Computed values

Sn₄GaInNa₂ (I4̄2d) by HSE → computed minimum direct band gap 0.88 eV